Simulation summary

r²SCAN+rVV10 run on AgHg2GaTe4 in I-42m finished: formation enthalpy = -0.23 eV per atom
r2SCAN run on Tb2SnSe4 (terbium tin selenide) in No. 10, (001) surface (remark: may be polar) finished: surface energy σ = 0.65 J m-2
r2SCAN run on V5Si3N in No. 193, (10-12) surface finished: surface energy σ = 2.42 J m-2
r2SCAN run on Mg2TeSe in No. 160 finished: clamped-ion permittivity ε_∞ computed with the r2SCAN functional = 4.67
r2SCAN run on La8Ge5S in No. 82 finished: magnetic moment = 0.00 μB per atom
evGW0 run on ScGa3N4 in Cm finished: calculated band gap E_g = 3.65 eV
strained cells' levels (r²SCAN, without spin-orbit coupling) run on CuBe2GaTe4 (copper beryllium gallium telluride) in No. 121 finished: valence-band deformation potential = 1.7 eV
r²SCAN, for one domain at 0 K run on CdBeSe2 (cadmium beryllium selenide) in No. 33 finished: abs(d_33) = 1.7 pC/N